Simulation summary

Li2PtP (R3m) (wavelength: 633, thickness: 10) was studied in r²SCAN, where its lowest plasma energy ħω_p over all polarisations equals 1.37 eV, its reflectance at 633 nm equals 56 %, its localised surface plasmon Q factor (−ε_1/ε_2) for 633 nm light equals 0.79, its CIELAB lightness equals 75, its redness (a*) equals 3 and its colour coordinate b* equals 13.
Within r2SCAN+rVV10, Na2Ta3O6 (P6322) is found to have a lowest plasma energy ħω_p over all polarisations of 0.17 eV, a flat-surface solar absorptance of 80 %, a localised surface plasmon Q factor (−ε_1/ε_2) for 633 nm light of 0.00, a reflectance at 633 nm of 16 %, a T_vis (daylight, 10 nm thick film) of 92 % and a ΔR between polarizations at 633 nm of 5 points.
ZrCuP (Pnma) (wavelength: 633, thickness: 10) was studied in PBEsol, where its lowest plasma energy ħω_p over all polarisations equals 2.36 eV, its ω_p,mid/ω_p,max (principal values) equals 0.89, its reflectance at 633 nm equals 51 %, its localised surface plasmon Q factor (−ε_1/ε_2) for 633 nm light equals 0.00, its CIELAB lightness equals 75 and its redness (a*) equals 1.
Within r²SCAN, LiAg2Ge (Fm-3m) is found to have a lowest plasma energy ħω_p over all polarisations of 6.73 eV, a flat-surface solar absorptance of 33 %, a localised surface plasmon Q factor (−ε_1/ε_2) for 250 nm light of 0.53, a reflectance at 250 nm of 50 % and a T_vis (daylight, 10 nm thick film) of 53 %.
Within r²SCAN, Sc2Ru6C (Fm-3m) (wavelength: 633, thickness: 10) is found to have a lowest plasma energy ħω_p over all polarisations of 4.86 eV, a reflectance at 633 nm of 56 %, a localised surface plasmon Q factor (−ε_1/ε_2) for 633 nm light of 0.04, a CIELAB lightness of 82, a redness (a*) of -9 and a colour coordinate b* of 14.
Hf4CN2S2 (P-3m1) was studied in r2SCAN+rVV10, where its lowest plasma energy ħω_p over all polarisations equals 1.28 eV, its flat-surface solar absorptance equals 45 %, its localised surface plasmon Q factor (−ε_1/ε_2) for 633 nm light equals 1.67, its reflectance at 633 nm equals 47 %, its T_vis (daylight, 10 nm thick film) equals 69 % and its ΔR between polarizations at 633 nm equals 65 points.
Within r²SCAN, Y5Se7 (C2/m) is found to have a lowest plasma energy ħω_p over all polarisations of 0.90 eV, a flat-surface solar absorptance of 76 %, a localised surface plasmon Q factor (−ε_1/ε_2) for 633 nm light of 0.00, a reflectance at 633 nm of 17 %, a T_vis (daylight, 10 nm thick film) of 85 % and a ΔR between polarizations at 633 nm of 6 points.
Within r2SCAN+rVV10, LiZrS2 (R-3m) is found to have a lowest plasma energy ħω_p over all polarisations of 1.78 eV, a flat-surface solar absorptance of 57 %, a localised surface plasmon Q factor (−ε_1/ε_2) for 633 nm light of 0.00 and a reflectance at 633 nm of 8 %.
LiMgPtGe (F-43m) was studied in r²SCAN, where its lowest plasma energy ħω_p over all polarisations equals 6.44 eV, its flat-surface solar absorptance equals 38 %, its localised surface plasmon Q factor (−ε_1/ε_2) for 633 nm light equals 0.96, its reflectance at 633 nm equals 51 % and its T_vis (daylight, 10 nm thick film) equals 75 %.
Ca2ScS3 (P-3m1) was studied in r²SCAN, where its lowest plasma energy ħω_p over all polarisations equals 1.40 eV, its flat-surface solar absorptance equals 66 % and its T_vis (daylight, 200 nm thick film) equals 37 %.
Within r2SCAN+rVV10, BiScSe2 (R-3m) (wavelength: 633, thickness: 10) is found to have a lowest plasma energy ħω_p over all polarisations of 0.72 eV, an energy width ΔE of the transparent range above the lowest plasmon resonance of 0.00 eV, a reflectance at 633 nm of 37 %, a localised surface plasmon Q factor (−ε_1/ε_2) for 633 nm light of 0.00, a CIELAB lightness of 68 and a redness (a*) of 3.
Within r²SCAN, LiSb2Te (P-3m1) is found to have a lowest plasma energy ħω_p over all polarisations of 7.06 eV, a flat-surface solar absorptance of 10 %, a localised surface plasmon Q factor (−ε_1/ε_2) for 350 nm light of 3.44, a reflectance at 350 nm of 83 %, a T_vis (daylight, 10 nm thick film) of 27 % and a ΔR between polarizations at 350 nm of 4 points.
Within PBEsol, Au2Zn2Sn (I4/mmm) (wavelength: 633, thickness: 10) is found to have a lowest plasma energy ħω_p over all polarisations of 5.05 eV, an ω_p,mid/ω_p,max (principal values) of 1, a reflectance at 633 nm of 73 %, a localised surface plasmon Q factor (−ε_1/ε_2) for 633 nm light of 0.86, a CIELAB lightness of 88 and a redness (a*) of 0.00.
ZrIrSn (P-62m) (wavelength: 633, thickness: 10) was studied in r2SCAN+rVV10, where its lowest plasma energy ħω_p over all polarisations equals 0.82 eV, its reflectance at 633 nm equals 48 %, its localised surface plasmon Q factor (−ε_1/ε_2) for 633 nm light equals 0.00, its CIELAB lightness equals 76, its redness (a*) equals 0.00 and its colour coordinate b* equals -2.
Within r²SCAN, BaSrNb2O6 (Fm-3m) is found to have a lowest plasma energy ħω_p over all polarisations of 4.74 eV and a flat-surface solar absorptance of 36 %.
RbYI3 (P6_322) was studied in r2SCAN+rVV10, where its lowest plasma energy ħω_p over all polarisations equals 0.57 eV and its flat-surface solar absorptance equals 81 %.